trigonal Bi4As2O3 (P-3m1) | SevenNet-l3i5+D3(BJ) (machine-learned potential) | energy of formation: -0.53 eV/atom
cubic C12O12Ru4S4 (I-43m), at 3 GPa | r2SCAN+rVV10 | volume: 13.9 Å³/atom
Ga3AlNSb3 (R3m) | DFT (PBEsol) | energy of formation: 0.13 eV/atom
hexagonal Zr6RuCd2 (P-62m) | DFT-LDA | volume: 20.3 Å³/atom